Calculated properties

- HfSeS4 (space group P2/m, no. 10): HSE06+D3 density ρ 4.801 g/cm^3, average nearest-neighbor distance 2.490 Å, lattice constant a 5.965 Å, b 3.574 Å, cell length c 6.256 Å, β angle of the conventional unit cell 90.21 °